AgSnGaF₆ [P312] was studied in DFT-HSE06, where its CBM effective mass equals 0.59 m₀.
Within DFT-r2SCAN, Sr3VPO8 [R3m] is found to have a min. optical phonon freq. at Γ (imag. as negative) of -63.83 cm^-1, a mean high-frequency relative permittivity of 3.292, a directionally averaged long-wavelength refractive index of 1.815 and a double refraction (n_e − n_o) of 0.007.
Within r2SCAN+D3(BJ), Ti₃S₃Se₂Te [P3m1] (in the unit cell of Mo₃S₃Se₂Te) is found to have a density of states within about 0.2 eV of the Fermi energy of 0.519 states/eV per atom.
Ag₃NO₃S [R3c] was studied in HLE17, where its directionally averaged hole effective mass (harmonic mean) equals 2.430 m₀.
Within SevenNet-l3i5 (machine-learned potential), ScMnPt2 [I4/mmm] is found to have a mean atomic volume of 16.1 Å³ per atom.
Within r2SCAN+rVV10, WNbS₂TeSe [Pm] is found to have a calculated VBM–CBM gap of 0.00 eV.
TaNb3Se2 [P4mm] (-1.5% biaxial strain in the (001) plane) was studied in HSE06+D3(BJ), where its min. optical phonon freq. at Γ (imag. as negative) equals 74.38 cm^-1.
Within rev-vdW-DF2, In₆P₄SbAs [Cm] ((010) in-plane biaxial strain of -3%) (remark: doubtful: the gap is so narrow that the bands may be crossed or inverted) is found to have a calculated smallest direct gap of 0.104 eV.
BaSrPt₂Ge₆ [Amm2] was studied in MS-PBEl, where its E_f equals -0.69 eV/atom.
Within r2SCAN+D3(BJ), Zn₅S₂Se₂Te [R3m] (+3% biaxial strain parallel to (10-10), zero out-of-plane strain) is found to have a calculated VBM–CBM gap of 0.51 eV.
Sc₃PdGa₂ [P4/mmm] was studied in PET-OMat-S (machine-learned potential), where its min. optical phonon freq. at Γ (imag. as negative) equals 85.80 cm^-1.
AlIn₃N₂PAs [P1] (ε_[001] = -1%, uniaxial) was studied in optB88-vdW (remark: doubtful: the gap is so narrow that the bands may be crossed or inverted), where its calculated VBM–CBM gap equals 0.13 eV.
Within DFT-PBEsol, HfCd [P4/nmm] is found to have a mean atomic volume of 20.7 Å³ per atom.
Within rVV10, Ge₃S₂Se₄ [P3m1] (remark: without LO-TO splitting) is found to have an ω_max(Γ) of 325 cm^-1.
MgBeSe2 [Cm] was studied in DFT-PBEsol, where its static relative permittivity equals 8.1.
CaZnGa₂Si [Imm2] was studied in DFT-r2SCAN, where its density of states within about 0.2 eV of the Fermi energy equals 0.190 states/eV per atom, its intraband plasma frequency ω_p (isotropic average) equals 4.699 eV and its (ρλ)_avg over directions equals 21.65 10⁻¹⁶ Ω m².